Crystal, Space group, System, Theory, Remark, Result
monoclinic ZrO2, "P21/c, no. 14", "C at the O position complexed with La at the Zr position, C1-symmetric defect at the 3-fold O site, q = +3", RPBE at r2SCAN's lattice, the structure may be metastable in r2SCAN, average C–O bond length over 2 bonds to the defect C 1.320 angstrom
corundum (Al2O3), -, "C at the Al position complexed with Cl at the O position, defect charge 0, C1 point symmetry", r²SCAN, -, average C–O bond length over 2 bonds to the defect C 1.396 angstrom; net integrated spin magnetization 0 μ_B
HfZrO4, Pc, "C on O's site next to Si on Hf's site, polar orthorhombic phase, Hf and Zr in alternate (001) planes, charge +2, at a 4-fold site of O, C1 symmetry", r²SCAN, -, average C–O bond length over 2 bonds to the defect C 1.471 angstrom; average Si–O bond length over 2 bonds to the defect Si 1.719 angstrom; net integrated spin magnetization 0 μ_B